First-principles data

| Crystal | Space group | Functional | ΔHf [eV per atom] | experiment |
|---|---|---|---|---|
| TlGaS2 | I4/mcm | optB86b-vdW | -0.6 | - |
| CsCl-type HfOs | - | DFT (PBE) | -0.7 | formation enthalpy -93.4 kJ/mol, or -0.484 eV/atom |
| KRuAs | P4/nmm | r2SCAN+rVV10 | -0.4 | - |
| Rb2BaCaF6 | P21 | DFT-LDA | -3.6 | - |